Within HSE12s, Cu2 Hg1 S4 Si1 (#7) is found to have a calculated band gap of 2.2 eV.
C1 Ge2 Sn3 (#119) was studied in HSE, where its calculated band gap equals 0.0 eV.
Within HSE, HfGeO4 (I41/a) is found to have a calculated band gap of 6.2 eV.
Within GGA-PBEsol, Ag1 Al1 S2 Se2 Zn2 (#42) is found to have a calculated band gap of 1.4 eV.